Calculated properties

We ran r2SCAN meta-GGA on TaTiGe₂As₂ in P4mm and found that its real part of the dielectric constant at a wavelength of 633 nm is 18 and its imaginary part of the dielectric function at 633 nm is 17.
When Bi₂Au₂Pd₃ in C2/m is calculated with r2SCAN meta-GGA, the real part of the dielectric constant at a wavelength of 633 nm is -4.6 and the imaginary part of the dielectric function at 633 nm is 23.
When Hf4NbAl3 in P4/mmm is calculated with r2SCAN meta-GGA, the real part of the dielectric constant at a wavelength of 633 nm is 5.7 and the imaginary part of the dielectric function at 633 nm is 34.
When Zr₈C₃O₂ in C2/m is calculated with r2SCAN meta-GGA, the real part of the dielectric constant at a wavelength of 633 nm is 1.5 and the imaginary part of the dielectric function at 633 nm is 14.
We ran r2SCAN meta-GGA on InZnSr in Pnma and found that its real part of the dielectric constant at a wavelength of 633 nm is -4.1 and its imaginary part of the dielectric function at 633 nm is 27.
When Ga₃In₃Y₂ in Pmmm is calculated with r2SCAN meta-GGA, the real part of the dielectric constant at a wavelength of 633 nm is -14 and the imaginary part of the dielectric function at 633 nm is 29.
When Zr2MoPd in P4/mmm is calculated with r2SCAN meta-GGA, the real part of the dielectric constant at a wavelength of 633 nm is 0.52 and the imaginary part of the dielectric function at 633 nm is 25.
When Ba2Pt5Au12 in R-3m is calculated with r2SCAN meta-GGA, the real part of the dielectric constant at a wavelength of 633 nm is -2.0 and the imaginary part of the dielectric function at 633 nm is 18.
When Ag₂Ba₃P₄ in C2/m is calculated with r2SCAN+rVV10, the real part of the dielectric constant at a wavelength of 633 nm is 6.7 and the imaginary part of the dielectric function at 633 nm is 7.6.
When SrCa2MgRh in P4/mmm is calculated with r2SCAN meta-GGA, the real part of the dielectric constant at a wavelength of 633 nm is -3.7 and the imaginary part of the dielectric function at 633 nm is 9.9.
When Nb₅Ta₂ in R-3m is calculated with r2SCAN meta-GGA, the real part of the dielectric constant at a wavelength of 633 nm is -1.8 and the imaginary part of the dielectric function at 633 nm is 14.
When Nb₂BAs in P6₃/mmc is calculated with r2SCAN meta-GGA, the real part of the dielectric constant at a wavelength of 633 nm is 3.4 and the imaginary part of the dielectric function at 633 nm is 15.
When Ga₂AuCu₅ in I4/mmm is calculated with r2SCAN meta-GGA, the real part of the dielectric constant at a wavelength of 633 nm is -12 and the imaginary part of the dielectric function at 633 nm is 14.
We ran r2SCAN meta-GGA on Pd₂CaP in Cmcm and found that its real part of the dielectric constant at a wavelength of 633 nm is -1.5 and its imaginary part of the dielectric function at 633 nm is 12.
When Ga₄YLa₂ in Immm is calculated with r2SCAN meta-GGA, the real part of the dielectric constant at a wavelength of 633 nm is 3.6 and the imaginary part of the dielectric function at 633 nm is 18.
When AlRhNb₆ in Pm-3 is calculated with r2SCAN meta-GGA, the real part of the dielectric constant at a wavelength of 633 nm is -11 and the imaginary part of the dielectric function at 633 nm is 32.